Relaxed structures from a DFT study of these cases:
- a 2-atom Mg cluster on bare GaAs(110)
- a single Mg adatom on bare GaAs(110)
- a 3-atom Mg cluster on bare GaAs(110)
- a 4-atom Mg cluster on bare GaAs(110)
- a 5-atom Mg cluster on bare GaAs(110)
- a 6-atom Mg cluster on bare GaAs(110)

They can include metastable forms and reference structures, such as a clean host or a free molecule. Learned potentials proposed many of the starting structures, and made any amorphous part.

A slab (As30Ga30Mg4), relaxed in PBEsol with the first 24 atoms held:
64
Lattice="11.9803 0 0 0 11.2952 0 0 0 27" pbc="T T F"
As 1.997 1.584 2
As 5.99 1.584 2
As 9.984 1.584 2
As 1.997 7.231 2
As 5.99 7.231 2
As 9.984 7.231 2
Ga 0 0.396 2.671
Ga 3.993 0.396 2.671
Ga 7.987 0.396 2.671
Ga 0 6.044 2.671
Ga 3.993 6.044 2.671
Ga 7.987 6.044 2.671
Ga 1.997 2.787 4.159
Ga 5.99 2.787 4.159
Ga 9.984 2.787 4.159
As 0 4.21 4.238
As 3.993 4.21 4.238
As 7.987 4.21 4.238
Ga 1.997 8.434 4.159
Ga 5.99 8.434 4.159
Ga 9.984 8.434 4.159
As 0 9.858 4.238
As 3.993 9.858 4.238
As 7.987 9.858 4.238
Ga 7.977 0.02 6.22
As 5.972 1.428 6.218
As 9.992 1.426 6.226
Ga 8.014 5.675 6.207
As 5.975 7.039 6.191
As 10.023 7.074 6.218
Ga 0.009 11.292 6.249
As 1.99 1.445 6.25
Ga 0.026 5.615 6.268
Ga 3.968 5.619 6.254
As 1.997 7.098 6.262
Ga 3.972 11.286 6.258
Ga 5.941 8.485 8.15
As 4.016 4.148 8.249
As 7.997 4.252 8.187
Ga 9.928 8.468 8.229
As 7.947 9.888 8.185
Ga 6.064 2.732 8.303
Ga 9.94 2.747 8.303
As 0.002 4.17 8.294
Ga 2.043 8.525 8.296
As 11.956 9.897 8.287
As 4.007 9.989 8.317
Ga 2.021 2.706 8.388
Ga 3.888 6.021 9.749
Ga 0.085 6.061 9.807
Ga 0.099 0.427 9.906
Ga 8.029 5.617 10.25
As 5.99 7.128 10.254
As 9.96 7.181 10.342
Ga 7.914 11.198 10.265
As 9.895 1.427 10.425
As 6.031 1.508 10.42
As 2.013 7.319 10.498
Ga 3.958 11.253 10.548
As 2.067 1.59 10.606
Mg 7.949 3.13 11.163
Mg 5.705 9.493 11.465
Mg 8.701 9.039 11.76
Mg 7.454 6.593 12.777

A slab (As30Ga30Mg4), relaxed in rev-vdW-DF2 with the first 24 atoms held:
64
Lattice="11.9803 0 0 0 11.2952 0 0 0 27" pbc="T T F"
As 1.997 1.584 2
As 5.99 1.584 2
As 9.984 1.584 2
As 1.997 7.231 2
As 5.99 7.231 2
As 9.984 7.231 2
Ga 0 0.396 2.671
Ga 3.993 0.396 2.671
Ga 7.987 0.396 2.671
Ga 0 6.044 2.671
Ga 3.993 6.044 2.671
Ga 7.987 6.044 2.671
Ga 1.997 2.787 4.159
Ga 5.99 2.787 4.159
Ga 9.984 2.787 4.159
As 0 4.21 4.238
As 3.993 4.21 4.238
As 7.987 4.21 4.238
Ga 1.997 8.434 4.159
Ga 5.99 8.434 4.159
Ga 9.984 8.434 4.159
As 0 9.858 4.238
As 3.993 9.858 4.238
As 7.987 9.858 4.238
As 5.975 7.045 6.226
Ga 7.976 0.008 6.262
As 1.993 1.448 6.289
As 5.971 1.435 6.258
As 9.992 1.432 6.265
Ga 0.025 5.605 6.307
Ga 3.967 5.609 6.29
Ga 8.013 5.656 6.254
As 1.996 7.103 6.302
As 10.02 7.079 6.253
Ga 0.011 11.28 6.289
Ga 3.974 11.268 6.306
Ga 5.944 8.468 8.226
As 4.02 4.157 8.319
As 7.996 4.268 8.28
Ga 9.922 8.455 8.303
As 7.945 9.898 8.268
Ga 6.071 2.723 8.384
Ga 9.931 2.737 8.382
As 0.002 4.173 8.365
Ga 2.049 8.509 8.38
As 11.958 9.896 8.358
As 4.011 9.995 8.407
Ga 2.026 2.695 8.463
Ga 3.893 5.995 9.9
Ga 0.105 0.403 10.041
Ga 0.09 6.033 9.952
Ga 8.042 5.593 10.403
As 6.004 7.131 10.375
Ga 7.907 11.181 10.392
As 9.894 1.433 10.546
As 6.023 1.526 10.54
As 9.963 7.198 10.458
As 2.014 7.325 10.64
As 2.066 1.618 10.733
Ga 3.941 11.239 10.7
Mg 7.951 3.119 11.349
Mg 5.692 9.474 11.62
Mg 8.715 9.036 11.927
Mg 7.449 6.581 12.976

A slab (As30Ga30Mg4), relaxed in PBEsol with the first 24 atoms held:
64
Lattice="11.9803 0 0 0 11.2952 0 0 0 27" pbc="T T F"
As 1.997 1.584 2
As 5.99 1.584 2
As 9.984 1.584 2
As 1.997 7.231 2
As 5.99 7.231 2
As 9.984 7.231 2
Ga 0 0.396 2.671
Ga 3.993 0.396 2.671
Ga 7.987 0.396 2.671
Ga 0 6.044 2.671
Ga 3.993 6.044 2.671
Ga 7.987 6.044 2.671
Ga 1.997 2.787 4.159
Ga 5.99 2.787 4.159
Ga 9.984 2.787 4.159
As 0 4.21 4.238
As 3.993 4.21 4.238
As 7.987 4.21 4.238
Ga 1.997 8.434 4.159
Ga 5.99 8.434 4.159
Ga 9.984 8.434 4.159
As 0 9.858 4.238
As 3.993 9.858 4.238
As 7.987 9.858 4.238
As 1.997 1.401 6.207
As 5.989 1.413 6.21
As 9.984 1.435 6.249
Ga 3.999 5.674 6.214
Ga 8 5.65 6.238
Ga 11.96 5.666 6.228
As 1.982 7.074 6.225
As 6.009 7.082 6.234
Ga 7.987 11.288 6.245
As 9.979 7.119 6.256
Ga 4.002 11.263 6.262
Ga 11.973 11.275 6.258
Ga 2.054 2.805 8.204
Ga 5.948 2.782 8.239
As 0.009 4.244 8.24
As 7.963 4.218 8.24
As 4.005 4.28 8.203
As 3.999 9.811 8.23
Ga 9.983 2.825 8.296
Ga 2.039 8.352 8.327
Ga 9.976 8.503 8.324
As 0.052 9.873 8.293
As 7.941 9.877 8.266
Ga 5.955 8.356 8.352
Ga 8.082 0.43 9.827
Ga 11.967 0.48 9.811
Ga 7.937 6.066 9.804
Ga 11.862 6.12 9.824
As 5.936 1.44 10.309
Ga 4.035 5.68 10.252
Ga 3.992 11.077 10.304
As 2.099 1.588 10.373
As 10.008 1.695 10.524
As 1.997 7.172 10.508
As 5.948 7.206 10.54
As 9.901 7.308 10.491
Mg 1.647 4.364 11.077
Mg 4.479 3.251 11.527
Mg 3.635 0.344 12.804
Mg 1.989 2.815 13.385

A slab (As30Ga30Mg4), relaxed in rev-vdW-DF2 with the first 24 atoms held:
64
Lattice="11.9803 0 0 0 11.2952 0 0 0 27" pbc="T T F"
As 1.997 1.584 2
As 5.99 1.584 2
As 9.984 1.584 2
As 1.997 7.231 2
As 5.99 7.231 2
As 9.984 7.231 2
Ga 0 0.396 2.671
Ga 3.993 0.396 2.671
Ga 7.987 0.396 2.671
Ga 0 6.044 2.671
Ga 3.993 6.044 2.671
Ga 7.987 6.044 2.671
Ga 1.997 2.787 4.159
Ga 5.99 2.787 4.159
Ga 9.984 2.787 4.159
As 0 4.21 4.238
As 3.993 4.21 4.238
As 7.987 4.21 4.238
Ga 1.997 8.434 4.159
Ga 5.99 8.434 4.159
Ga 9.984 8.434 4.159
As 0 9.858 4.238
As 3.993 9.858 4.238
As 7.987 9.858 4.238
As 2 1.409 6.247
As 5.989 1.421 6.25
As 9.987 1.443 6.291
Ga 8 5.636 6.279
Ga 11.957 5.647 6.27
Ga 3.999 5.657 6.258
As 1.98 7.077 6.263
As 6.01 7.088 6.273
As 9.98 7.122 6.293
Ga 4.003 11.248 6.302
Ga 7.989 11.28 6.282
Ga 11.975 11.264 6.298
Ga 2.067 2.795 8.289
Ga 5.937 2.766 8.327
As 0.016 4.245 8.319
As 7.957 4.221 8.317
As 4.008 4.302 8.302
As 3.998 9.821 8.317
As 7.938 9.88 8.331
Ga 9.985 2.815 8.383
Ga 2.045 8.331 8.409
Ga 5.951 8.342 8.432
Ga 9.978 8.493 8.402
As 0.059 9.875 8.365
Ga 7.938 6.047 9.947
Ga 8.087 0.398 9.97
Ga 11.967 0.453 9.962
Ga 11.858 6.098 9.963
As 5.923 1.426 10.428
Ga 4.041 5.668 10.405
As 2.107 1.602 10.499
Ga 3.968 11.033 10.457
As 1.997 7.187 10.645
As 9.903 7.329 10.623
As 10.005 1.706 10.661
As 5.947 7.232 10.672
Mg 1.64 4.352 11.262
Mg 4.493 3.244 11.685
Mg 3.622 0.291 12.988
Mg 2.007 2.816 13.6

A slab (As30Ga30Mg5), relaxed in r2SCAN+rVV10 with the first 24 atoms held:
65
Lattice="11.9803 0 0 0 11.2952 0 0 0 27" pbc="T T F"
As 1.997 1.584 2
As 5.99 1.584 2
As 9.984 1.584 2
As 1.997 7.231 2
As 5.99 7.231 2
As 9.984 7.231 2
Ga 0 0.396 2.671
Ga 3.993 0.396 2.671
Ga 7.987 0.396 2.671
Ga 0 6.044 2.671
Ga 3.993 6.044 2.671
Ga 7.987 6.044 2.671
Ga 1.997 2.787 4.159
Ga 5.99 2.787 4.159
Ga 9.984 2.787 4.159
As 0 4.21 4.238
As 3.993 4.21 4.238
As 7.987 4.21 4.238
Ga 1.997 8.434 4.159
Ga 5.99 8.434 4.159
Ga 9.984 8.434 4.159
As 0 9.858 4.238
As 3.993 9.858 4.238
As 7.987 9.858 4.238
As 1.998 1.365 6.133
Ga 4.02 5.66 6.229
Ga 11.958 5.66 6.23
As 1.999 7.049 6.198
As 6.017 7.084 6.234
As 9.961 7.085 6.235
Ga 4.024 11.29 6.232
Ga 11.951 11.289 6.233
As 6.015 1.433 6.253
As 9.961 1.432 6.254
Ga 7.989 5.619 6.274
Ga 7.988 11.257 6.285
Ga 1.999 2.881 7.994
As 0.024 4.285 8.214
As 3.971 4.287 8.215
Ga 2.001 8.376 8.249
As 0.033 9.875 8.227
As 3.963 9.88 8.229
Ga 5.919 2.815 8.301
Ga 10.059 2.814 8.3
As 7.988 4.233 8.34
Ga 5.939 8.417 8.307
Ga 10.038 8.417 8.308
As 7.987 9.866 8.364
Ga 7.985 0.434 9.975
As 1.995 1.495 10.001
Ga 7.986 6.077 9.962
Ga -0.001 11.235 10.321
Ga 3.996 11.235 10.327
As 1.997 7.044 10.367
As 5.837 7.08 10.432
As 10.134 7.084 10.431
As 5.877 1.56 10.461
As 10.1 1.556 10.455
Ga 0.016 5.356 10.489
Ga 3.978 5.353 10.49
Mg 0.123 8.736 11.183
Mg 3.869 8.734 11.181
Mg 0.301 2.929 11.601
Mg 3.687 2.925 11.607
Mg 1.999 0.28 12.527

A slab (As30Ga30Mg5), relaxed in r2SCAN+rVV10 with the first 24 atoms held:
65
Lattice="11.9803 0 0 0 11.2952 0 0 0 27" pbc="T T F"
As 1.997 1.584 2
As 5.99 1.584 2
As 9.984 1.584 2
As 1.997 7.231 2
As 5.99 7.231 2
As 9.984 7.231 2
Ga 0 0.396 2.671
Ga 3.993 0.396 2.671
Ga 7.987 0.396 2.671
Ga 0 6.044 2.671
Ga 3.993 6.044 2.671
Ga 7.987 6.044 2.671
Ga 1.997 2.787 4.159
Ga 5.99 2.787 4.159
Ga 9.984 2.787 4.159
As 0 4.21 4.238
As 3.993 4.21 4.238
As 7.987 4.21 4.238
Ga 1.997 8.434 4.159
Ga 5.99 8.434 4.159
Ga 9.984 8.434 4.159
As 0 9.858 4.238
As 3.993 9.858 4.238
As 7.987 9.858 4.238
Ga 4.009 0.014 6.209
As 1.992 1.402 6.183
As 6.008 1.435 6.234
Ga 11.958 5.642 6.227
Ga 4.01 5.652 6.229
As 1.986 7.044 6.199
As 6.015 7.064 6.219
As 9.975 7.091 6.247
As 9.966 1.44 6.258
Ga 7.999 5.622 6.263
Ga 7.986 11.273 6.263
Ga 11.96 11.292 6.253
Ga 2.1 2.804 8.167
As 0.02 4.138 8.188
As 4.002 4.301 8.229
Ga 1.962 8.444 8.198
Ga 10.028 8.546 8.246
As 3.972 9.85 8.153
Ga 5.925 2.8 8.289
As 7.987 4.22 8.311
Ga 5.936 8.402 8.274
As 7.948 9.876 8.312
As 0.036 9.966 8.297
Ga 9.99 2.717 8.39
Ga 11.946 5.937 9.74
Ga 8.062 0.426 9.922
Ga 7.939 6.069 9.895
As 2.035 1.506 10.23
Ga 4.004 11.233 10.167
As 2.018 7.106 10.328
As 5.915 1.489 10.39
As 5.842 7.141 10.432
As 10.033 7.231 10.414
Ga 4.014 5.386 10.495
Ga 0.015 11.258 10.501
As 10.063 1.567 10.568
Mg 3.914 8.836 11.339
Mg 0.109 8.734 11.515
Mg 3.888 2.939 11.567
Mg 2.485 0.212 12.565
Mg 1.536 9.103 14.071

A slab (As30Ga30Mg5), relaxed in PBEsol with the first 24 atoms held:
65
Lattice="11.9803 0 0 0 11.2952 0 0 0 27" pbc="T T F"
As 1.997 1.584 2
As 5.99 1.584 2
As 9.984 1.584 2
As 1.997 7.231 2
As 5.99 7.231 2
As 9.984 7.231 2
Ga 0 0.396 2.671
Ga 3.993 0.396 2.671
Ga 7.987 0.396 2.671
Ga 0 6.044 2.671
Ga 3.993 6.044 2.671
Ga 7.987 6.044 2.671
Ga 1.997 2.787 4.159
Ga 5.99 2.787 4.159
Ga 9.984 2.787 4.159
As 0 4.21 4.238
As 3.993 4.21 4.238
As 7.987 4.21 4.238
Ga 1.997 8.434 4.159
Ga 5.99 8.434 4.159
Ga 9.984 8.434 4.159
As 0 9.858 4.238
As 3.993 9.858 4.238
As 7.987 9.858 4.238
As 1.997 1.363 6.131
Ga 4.021 5.664 6.23
Ga 11.955 5.665 6.231
As 1.998 7.054 6.204
As 6.017 7.093 6.242
As 9.958 7.094 6.242
Ga 4.028 11.292 6.234
Ga 11.946 11.291 6.235
As 6.018 1.439 6.259
As 9.957 1.439 6.259
Ga 7.988 5.623 6.277
Ga 7.987 11.256 6.29
Ga 1.998 2.881 7.99
As 0.024 4.288 8.22
As 3.97 4.289 8.22
As 0.035 9.882 8.237
As 3.96 9.884 8.238
Ga 5.917 2.813 8.314
Ga 10.059 2.812 8.314
As 7.987 4.234 8.346
Ga 1.999 8.374 8.263
Ga 5.935 8.416 8.324
Ga 10.04 8.416 8.325
As 7.987 9.866 8.373
Ga 7.985 0.448 9.975
As 1.995 1.5 9.998
Ga 7.986 6.092 9.958
Ga 4 11.25 10.331
Ga 11.975 11.249 10.326
As 1.997 7.042 10.381
As 5.875 1.577 10.484
As 10.1 1.574 10.481
Ga 0.015 5.362 10.488
Ga 3.977 5.359 10.489
As 5.83 7.088 10.455
As 10.141 7.091 10.454
Mg 0.133 8.75 11.19
Mg 3.859 8.748 11.188
Mg 0.316 2.937 11.609
Mg 3.673 2.934 11.615
Mg 1.998 0.285 12.53

A slab (As30Ga30Mg5), relaxed in rev-vdW-DF2 with the first 24 atoms held:
65
Lattice="11.9803 0 0 0 11.2952 0 0 0 27" pbc="T T F"
As 1.997 1.584 2
As 5.99 1.584 2
As 9.984 1.584 2
As 1.997 7.231 2
As 5.99 7.231 2
As 9.984 7.231 2
Ga 0 0.396 2.671
Ga 3.993 0.396 2.671
Ga 7.987 0.396 2.671
Ga 0 6.044 2.671
Ga 3.993 6.044 2.671
Ga 7.987 6.044 2.671
Ga 1.997 2.787 4.159
Ga 5.99 2.787 4.159
Ga 9.984 2.787 4.159
As 0 4.21 4.238
As 3.993 4.21 4.238
As 7.987 4.21 4.238
Ga 1.997 8.434 4.159
Ga 5.99 8.434 4.159
Ga 9.984 8.434 4.159
As 0 9.858 4.238
As 3.993 9.858 4.238
As 7.987 9.858 4.238
As 1.996 1.367 6.166
As 1.997 7.063 6.245
As 6.016 1.443 6.296
As 9.957 1.443 6.296
Ga 4.018 5.65 6.274
Ga 7.987 5.611 6.316
Ga 11.955 5.65 6.274
As 6.014 7.099 6.28
As 9.959 7.099 6.28
Ga 7.987 11.243 6.33
Ga 4.028 11.275 6.276
Ga 11.945 11.275 6.276
Ga 1.997 2.863 8.068
As 0.03 4.301 8.309
As 3.963 4.3 8.308
Ga 1.997 8.373 8.345
As 0.038 9.9 8.325
As 3.956 9.901 8.326
Ga 5.907 2.8 8.392
Ga 10.067 2.799 8.392
As 7.987 4.226 8.412
Ga 5.926 8.407 8.404
Ga 10.048 8.407 8.404
As 7.987 9.861 8.444
Ga 7.986 0.412 10.119
As 1.996 1.524 10.142
Ga 7.986 6.054 10.091
As 1.997 7.063 10.507
Ga 4.005 11.236 10.473
Ga 11.97 11.235 10.471
As 5.878 1.592 10.61
As 10.095 1.589 10.609
Ga 0.013 5.349 10.623
Ga 3.98 5.346 10.624
As 5.832 7.096 10.577
As 10.14 7.098 10.578
Mg 3.868 8.75 11.353
Mg 0.126 8.75 11.355
Mg 0.308 2.937 11.764
Mg 3.681 2.934 11.771
Mg 1.999 0.293 12.712

A slab (As30Ga30Mg5), relaxed in PBEsol with the first 24 atoms held:
65
Lattice="11.9803 0 0 0 11.2952 0 0 0 27" pbc="T T F"
As 1.997 1.584 2
As 5.99 1.584 2
As 9.984 1.584 2
As 1.997 7.231 2
As 5.99 7.231 2
As 9.984 7.231 2
Ga 0 0.396 2.671
Ga 3.993 0.396 2.671
Ga 7.987 0.396 2.671
Ga 0 6.044 2.671
Ga 3.993 6.044 2.671
Ga 7.987 6.044 2.671
Ga 1.997 2.787 4.159
Ga 5.99 2.787 4.159
Ga 9.984 2.787 4.159
As 0 4.21 4.238
As 3.993 4.21 4.238
As 7.987 4.21 4.238
Ga 1.997 8.434 4.159
Ga 5.99 8.434 4.159
Ga 9.984 8.434 4.159
As 0 9.858 4.238
As 3.993 9.858 4.238
As 7.987 9.858 4.238
Ga 4.003 0.009 6.234
Ga 11.977 0.022 6.209
As 2.007 1.432 6.226
As 5.998 1.442 6.238
As 9.976 1.435 6.229
Ga 11.962 5.644 6.232
As 1.996 7.045 6.202
As 5.991 7.065 6.22
As 9.967 7.088 6.249
Ga 4.003 5.616 6.263
Ga 7.981 5.625 6.257
Ga 7.989 11.292 6.251
As 0.017 4.126 8.188
Ga 1.972 8.496 8.165
As 3.988 9.868 8.213
As 0.027 9.987 8.234
Ga 9.988 2.709 8.34
Ga 2.102 2.795 8.273
Ga 5.897 2.788 8.302
As 7.988 4.161 8.259
Ga 5.959 8.414 8.265
Ga 10.034 8.538 8.251
As 7.96 9.891 8.291
As 4.002 4.362 8.373
Ga 11.968 5.983 9.675
Ga 7.983 6.092 9.719
Ga 8.073 0.445 9.889
Ga 3.976 11.226 10.249
As 1.982 7.195 10.285
As 2.013 1.497 10.41
As 5.914 1.464 10.43
As 6.004 7.228 10.435
As 10.038 7.217 10.415
Ga 11.853 11.279 10.39
As 10.025 1.657 10.558
Ga 4.001 5.718 10.726
Mg 3.95 3.138 11.124
Mg 11.96 8.757 11.461
Mg 4.724 9.03 11.81
Mg 2.031 10.625 12.21
Mg 2.505 7.749 13.029

A slab (As30Ga30Mg5), relaxed in rev-vdW-DF2 with the first 24 atoms held:
65
Lattice="11.9803 0 0 0 11.2952 0 0 0 27" pbc="T T F"
As 1.997 1.584 2
As 5.99 1.584 2
As 9.984 1.584 2
As 1.997 7.231 2
As 5.99 7.231 2
As 9.984 7.231 2
Ga 0 0.396 2.671
Ga 3.993 0.396 2.671
Ga 7.987 0.396 2.671
Ga 0 6.044 2.671
Ga 3.993 6.044 2.671
Ga 7.987 6.044 2.671
Ga 1.997 2.787 4.159
Ga 5.99 2.787 4.159
Ga 9.984 2.787 4.159
As 0 4.21 4.238
As 3.993 4.21 4.238
As 7.987 4.21 4.238
Ga 1.997 8.434 4.159
Ga 5.99 8.434 4.159
Ga 9.984 8.434 4.159
As 0 9.858 4.238
As 3.993 9.858 4.238
As 7.987 9.858 4.238
As 1.99 7.056 6.247
Ga 3.998 0 6.255
As 1.997 1.429 6.266
As 6.004 1.441 6.262
As 9.964 1.449 6.293
Ga 4.002 5.623 6.287
Ga 7.992 5.638 6.292
Ga 11.974 5.615 6.282
As 5.997 7.085 6.279
As 9.988 7.092 6.288
Ga 7.986 11.264 6.298
Ga 11.97 11.292 6.268
Ga 5.95 2.801 8.344
As 0.054 4.089 8.269
As 4 4.296 8.349
Ga 1.968 8.443 8.287
Ga 10.031 8.523 8.33
As 3.961 9.891 8.27
As 0.028 9.985 8.342
Ga 2.136 2.697 8.405
As 7.991 4.26 8.364
Ga 5.919 8.409 8.386
As 7.949 9.88 8.379
Ga 9.976 2.728 8.45
Ga 11.931 5.88 9.864
Ga 8.049 0.448 9.999
Ga 7.934 6.069 10.042
As 2.022 7.083 10.442
Ga 4.013 11.218 10.361
Ga 11.852 0.002 10.54
As 5.91 1.537 10.507
As 2.028 1.48 10.62
Ga 4.077 5.423 10.629
As 5.855 7.227 10.616
As 10.054 7.249 10.566
As 10.005 1.67 10.7
Mg 0.214 8.803 11.471
Mg 3.834 8.867 11.62
Mg 3.887 3.057 11.815
Mg 1.808 10.918 12.899
Mg 4.645 0.59 13.293

A slab (As30Ga30Mg6), relaxed in r2SCAN+rVV10 with the first 24 atoms held:
66
Lattice="11.9803 0 0 0 11.2952 0 0 0 27" pbc="T T F"
As 1.997 1.584 2
As 5.99 1.584 2
As 9.984 1.584 2
As 1.997 7.231 2
As 5.99 7.231 2
As 9.984 7.231 2
Ga 0 0.396 2.671
Ga 3.993 0.396 2.671
Ga 7.987 0.396 2.671
Ga 0 6.044 2.671
Ga 3.993 6.044 2.671
Ga 7.987 6.044 2.671
Ga 1.997 2.787 4.159
Ga 5.99 2.787 4.159
Ga 9.984 2.787 4.159
As 0 4.21 4.238
As 3.993 4.21 4.238
As 7.987 4.21 4.238
Ga 1.997 8.434 4.159
Ga 5.99 8.434 4.159
Ga 9.984 8.434 4.159
As 0 9.858 4.238
As 3.993 9.858 4.238
As 7.987 9.858 4.238
Ga 3.995 0.009 6.221
As 1.995 1.422 6.196
As 5.998 1.418 6.222
As 9.999 1.422 6.239
Ga 4.001 5.654 6.232
As 1.981 7.034 6.188
As 6.007 7.069 6.222
As 9.971 7.079 6.232
Ga 8.006 0.002 6.252
Ga 7.998 5.612 6.266
Ga 11.949 5.624 6.252
Ga 0.004 11.27 6.267
Ga 2.011 2.951 8.099
Ga 1.968 8.338 8.239
Ga 6.001 8.501 8.211
As 3.928 9.861 8.184
Ga 10.066 2.695 8.345
Ga 5.879 2.787 8.252
As 7.985 4.102 8.261
As 11.954 4.299 8.295
As 4.006 4.357 8.267
Ga 10.027 8.479 8.256
As 0.052 9.89 8.285
As 8.001 9.964 8.319
Ga 8.061 5.954 9.769
Ga 3.835 0.031 10.166
As 1.958 1.633 10.185
As 5.841 1.516 10.37
As 2.042 7.088 10.367
As 10.085 7.099 10.365
As 6.008 7.164 10.37
Ga 7.849 0.056 10.528
As 10.02 1.361 10.478
Ga 0.033 11.121 10.493
Ga 0.126 5.526 10.561
Ga 3.969 5.537 10.562
Mg 8.273 8.739 11.056
Mg 11.871 3.028 11.332
Mg 5.474 9.679 11.355
Mg 3.925 3.049 11.462
Mg 1.916 9.425 11.452
Mg 2.253 0.761 13.004

A slab (As30Ga30Mg6), relaxed in r2SCAN+rVV10 with the first 24 atoms held:
66
Lattice="11.9803 0 0 0 11.2952 0 0 0 27" pbc="T T F"
As 1.997 1.584 2
As 5.99 1.584 2
As 9.984 1.584 2
As 1.997 7.231 2
As 5.99 7.231 2
As 9.984 7.231 2
Ga 0 0.396 2.671
Ga 3.993 0.396 2.671
Ga 7.987 0.396 2.671
Ga 0 6.044 2.671
Ga 3.993 6.044 2.671
Ga 7.987 6.044 2.671
Ga 1.997 2.787 4.159
Ga 5.99 2.787 4.159
Ga 9.984 2.787 4.159
As 0 4.21 4.238
As 3.993 4.21 4.238
As 7.987 4.21 4.238
Ga 1.997 8.434 4.159
Ga 5.99 8.434 4.159
Ga 9.984 8.434 4.159
As 0 9.858 4.238
As 3.993 9.858 4.238
As 7.987 9.858 4.238
Ga 11.969 0.026 6.218
As 2.017 1.405 6.197
As 6.008 1.416 6.229
As 9.958 1.416 6.206
Ga 11.958 5.699 6.184
As 2.018 7.033 6.173
As 9.943 7.075 6.232
Ga 4.044 5.633 6.252
Ga 7.954 5.605 6.271
As 6.006 7.094 6.261
Ga 7.977 11.243 6.292
Ga 4.029 11.274 6.261
As 11.965 4.249 8.129
Ga 2.034 8.539 8.06
Ga 1.981 2.793 8.207
Ga 10.001 2.76 8.25
Ga 9.973 8.536 8.202
As 0.016 9.928 8.199
As 4.016 4.204 8.278
As 7.958 4.154 8.296
Ga 6.003 8.462 8.331
As 4.019 9.922 8.277
Ga 5.973 2.626 8.371
As 7.972 9.963 8.376
Ga 7.88 5.997 9.861
Ga 0.049 5.705 10.115
Ga 4.061 5.772 10.237
As 2.009 7.234 10.158
As 1.967 1.498 10.309
As 10.011 7.134 10.338
Ga 11.921 11.276 10.301
As 9.992 1.565 10.377
As 5.918 1.331 10.51
As 5.975 7.262 10.535
Ga 3.952 11.029 10.561
Ga 8.038 11.21 10.673
Mg 4.02 3.057 11.038
Mg 11.968 3.114 10.961
Mg 1.856 9.562 11.457
Mg 10.009 9.586 11.501
Mg 2.036 5.293 12.086
Mg 11.824 7.239 12.686

A slab (As30Ga30Mg6), relaxed in r2SCAN+rVV10 with the first 24 atoms held:
66
Lattice="11.9803 0 0 0 11.2952 0 0 0 27" pbc="T T F"
As 1.997 1.584 2
As 5.99 1.584 2
As 9.984 1.584 2
As 1.997 7.231 2
As 5.99 7.231 2
As 9.984 7.231 2
Ga 0 0.396 2.671
Ga 3.993 0.396 2.671
Ga 7.987 0.396 2.671
Ga 0 6.044 2.671
Ga 3.993 6.044 2.671
Ga 7.987 6.044 2.671
Ga 1.997 2.787 4.159
Ga 5.99 2.787 4.159
Ga 9.984 2.787 4.159
As 0 4.21 4.238
As 3.993 4.21 4.238
As 7.987 4.21 4.238
Ga 1.997 8.434 4.159
Ga 5.99 8.434 4.159
Ga 9.984 8.434 4.159
As 0 9.858 4.238
As 3.993 9.858 4.238
As 7.987 9.858 4.238
Ga 4.029 0.009 6.219
Ga 11.954 0.008 6.224
As 2.001 1.382 6.191
As 9.954 1.427 6.224
Ga 11.975 5.656 6.223
As 2.001 7.062 6.202
As 5.99 7.062 6.221
As 9.976 7.08 6.23
As 6.013 1.446 6.254
Ga 3.995 5.624 6.262
Ga 7.986 5.638 6.252
Ga 7.974 11.259 6.27
Ga 2.003 2.783 8.176
Ga 10.04 2.817 8.246
As 0.035 4.244 8.187
Ga 1.956 8.47 8.201
As 3.988 9.902 8.223
Ga 5.929 2.789 8.337
As 3.967 4.243 8.261
As 7.983 4.227 8.286
Ga 5.948 8.398 8.275
Ga 10.057 8.453 8.27
As 7.989 9.838 8.318
As 0.013 9.969 8.251
Ga 7.893 0.424 9.87
Ga 7.994 6.048 9.893
Ga 4.058 0.08 10.271
As 1.983 1.52 10.336
Ga 0.015 5.463 10.342
As 1.954 7.149 10.29
As 10.016 1.516 10.355
As 5.879 7.058 10.43
As 10.093 7.116 10.398
Ga 0.003 11.287 10.436
As 5.946 1.629 10.524
Ga 3.966 5.408 10.484
Mg 3.963 8.754 10.952
Mg 0.054 8.766 11.165
Mg 2.121 3.858 11.592
Mg 11.197 3.303 11.923
Mg 2.368 10.871 12.458
Mg 0.819 1.58 13.668

A slab (As30Ga30Mg6), relaxed in r2SCAN+rVV10 with the first 24 atoms held:
66
Lattice="11.9803 0 0 0 11.2952 0 0 0 27" pbc="T T F"
As 1.997 1.584 2
As 5.99 1.584 2
As 9.984 1.584 2
As 1.997 7.231 2
As 5.99 7.231 2
As 9.984 7.231 2
Ga 0 0.396 2.671
Ga 3.993 0.396 2.671
Ga 7.987 0.396 2.671
Ga 0 6.044 2.671
Ga 3.993 6.044 2.671
Ga 7.987 6.044 2.671
Ga 1.997 2.787 4.159
Ga 5.99 2.787 4.159
Ga 9.984 2.787 4.159
As 0 4.21 4.238
As 3.993 4.21 4.238
As 7.987 4.21 4.238
Ga 1.997 8.434 4.159
Ga 5.99 8.434 4.159
Ga 9.984 8.434 4.159
As 0 9.858 4.238
As 3.993 9.858 4.238
As 7.987 9.858 4.238
Ga 0.038 0.008 6.219
Ga 7.965 0.007 6.227
As 5.964 1.425 6.219
As 9.991 1.383 6.192
Ga 7.989 5.654 6.227
As 2 7.061 6.219
As 5.988 7.079 6.231
As 9.992 7.063 6.205
As 2.021 1.448 6.256
Ga 0.005 5.625 6.261
Ga 3.997 5.64 6.25
Ga 3.982 11.259 6.271
Ga 6.043 2.819 8.234
Ga 9.997 2.783 8.178
As 8.022 4.239 8.192
Ga 9.938 8.466 8.209
As 11.975 9.891 8.216
Ga 1.938 2.799 8.337
As 3.992 4.233 8.283
As 11.954 4.252 8.266
Ga 1.958 8.392 8.273
Ga 6.066 8.45 8.272
As 3.995 9.835 8.318
As 7.997 9.966 8.255
Ga 3.897 0.427 9.859
Ga 4.011 6.048 9.899
Ga 0.083 0.068 10.246
As 6.01 1.527 10.336
As 9.975 1.489 10.324
Ga 8.004 5.462 10.348
As 9.936 7.154 10.304
As 1.891 7.053 10.43
As 6.11 7.123 10.406
Ga 7.971 11.292 10.437
As 1.953 1.628 10.519
Ga 11.951 5.413 10.493
Mg 11.961 8.743 10.966
Mg 8.051 8.787 11.212
Mg 10.127 3.816 11.569
Mg 7.177 3.297 11.923
Mg 10.492 10.903 12.509
Mg 8.72 1.488 13.595
